crystal & case & method & remark & charge state with minimum formation energy at the GaN VBM [e] & q (E$_F$ at GaN CBM) [e] \\
\hline
near-interface N vacancy in Si$_3$N$_4$/GaN(1-100) & in GaN, 3.4 Å from interface 2, bonded to 4 Ga atoms & HSE06 & one site in one model; shallow levels aren't counted & 1 & -1 \\